free-standing (100) slab of tetragonal (P42/nmc) ZrO2 with 16 cation layers, indexed with a = 3.6 Å, b = 3.6 Å, c = 5.2 Å, no adsorbates
functional: PBEsol on r2SCAN+rVV10 geometries
remark: not checked against measurements
surface energy (mean of both faces): 1.3 J/m2
relative energy with the bulk monoclinic (P21/c) phase set to zero: 265.4 meV per cation
parent-crystal ΔE vs. bulk monoclinic (P21/c): 78.7 meV per cation
absolute electrostatic potential energy difference between the vacuum regions on either side of the slab: 0.00 eV

chlorine transfer from adsorbed SiBr3Cl to the Si-terminated TiSi(210) surface (b < c < a setting) to form adsorbed SiBr3
functional: RPBE//rev-vdW-DF2
remark: the path may rise further; only an estimate, as no saddle converged
ETS − E(gas-phase reactant): 0.51 eV